compound & symmetry & system & experiment & theory & remark & calculated band gap [eV] \\
\hline
C23H25NO4 & P-1 & at 1 GPa & - & LDA & - & 1.85 \\
Ag2AuSn & P3m1 & - & - & LDA+SOC & - & 0.00 \\
Y$_{3}$Cr$_{5}$O$_{12}$ & Ia$\bar{3}$d, No. 230 & - & - & HSE06 & - & 2.31 \\
phosphorus trifluoride (PF$_{3}$) & P6$_{3}$, No. 173 & - & - & optB88-vdW & - & 5.73 \\
Nb$_{3}$Mo$_{2}$VC$_{2}$N$_{4}$ & Cm, No. 8 & - & - & HSE06 & - & 0.00 \\
sodium niobate (NaNbO$_{3}$) & P4mm, No. 99 & +5.4% shear strain between [001] and [110] & unstrained NaNbO3 (Pbcm): band gap = 3.48 eV & LDA & - & 1.90 \\
K2CdTiO4 & I-4 & +1.12% shear strain between [001] and [110] & - & HSE06 & doubtful: it relaxed to a cell whose proportions differ from the given one's by over 8% & 4.51 \\
kesterite copper zinc silicon sulfide & - & - & Cu2ZnSiS4 (orthorhombic, wurtzite-derived, Pmn21): band gap = 2.94 eV & HSE06 & - & 2.98 \\